DFT results

LuNbO3 (space group Ima2), gap: HSE06, wavelength: 589, thickness: 500; an independent-particle absorption spectrum with spin-orbit coupling (r2SCAN, with HSE06's shift); calculated height of the onset of absorption above the band gap with spin-orbit coupling 0.03 eV; refractive index at 589 nm with spin-orbit coupling 2.92; birefringence at 589 nm with spin-orbit coupling 1.187